## free-standing (001) slab of monoclinic (P21/c) HfO2 with 6 cation layers, 2×1 cell, bare, doped with 2 La for Hf and 1 O vacancy per 53 Å² cell, dopants in the middle layers
one-shot HSE06 on r²SCAN+rVV10 orbitals and geometries results
remark: not checked against measurements; the doped film is only metastable
reaction energy for La doping that consumes hexagonal La2O3 and yields monoclinic HfO2: 0.953 eV per La